DFT results

formula & case & method & result \\
\hline
gaseous ICl3 & name: iodine trichloride & ωB97X-D3(BJ) & net atomic charge of iodine in the Hirshfeld scheme 0.52 e; minimum Hirshfeld charge on a single Cl atom -0.25 e; most positive Hirshfeld charge on a single Cl atom -0.02 e \\
gaseous ICl & name: iodine monochloride & ωB97X-D3(BJ) & net atomic charge of iodine in the Hirshfeld scheme 0.10 e; net atomic charge of chlorine in the Hirshfeld scheme -0.10 e \\